Q: What does r²SCAN on r²SCAN+rVV10 geometries give for a surface Mo atom (bonded to 2 O and 10 Mo, and to Cl of the adsorbate; 1.1 Å below the adsorbate-free surface's top heavy atom; one of 2 alike) beside the adsorbed product of the step HfCl4 → HfCl3* + Cl* on Mo(110)-(2×1)-O (θ = 1/2, 3-fold hollow sites) (coverage 0.89 per nm²) (remark: the product may have lower forms)?
A: The ground-state q_Bader(Mo) is 0.68 e, the net Bader charge of the core-ionized molybdenum atom, core-hole charge included is 0.21 e and the difference between the highest and lowest initial-state Mo 3d5/2 shifts of like atoms is 0.14 eV.

Q: What does r²SCAN on r²SCAN+rVV10 geometries give for a Mo atom (bonded to O and 4 Cl, and to O of the surface) of intact adsorbed MoOCl4 on amorphous HfO2 with a surface OH density of 6.7 nm⁻² (coverage 0.84 per nm²) (remark: one small patch, and a learned potential made the glass; at best metastable, as a reacted form is lower; a bond of the surface opens)?
A: The ground-state q_Bader(Mo) is 2.49 e.

Task: estimate the r²SCAN result for Cl_S in 2H-moly disulfide (2H polytype, at the measured lattice, charge +1).
Answer: average partial charge from Bader analysis of 3 molybdenum atoms 2.5 Å away from the defect center 1.25 e, q_Bader(S) for one atom 3.1 Å from the defect center -0.62 e, average partial charge from Bader analysis of 6 sulfur atoms 3.2 Å away from the defect center -0.61 e, average partial charge from Bader analysis of 3 sulfur atoms 3.5 Å away from the defect center -0.63 e, average partial charge from Bader analysis of 2 molybdenum atoms 4.0 Å away from the defect center 1.25 e and average partial charge from Bader analysis of 4 sulfur atoms 4.5 Å away from the defect center -0.60 e